Q: What does r2SCAN meta-GGA give for Zr3Hg2CN (0001) (space group R3m) (remark: on the first side of (0001), next to Zr)?
A: The r²SCAN transition state energy for dissociative chemisorption of H2 is 0.51 eV and the E_ads(dissociated H2, adjacent fragments, r2SCAN) is -0.43 eV.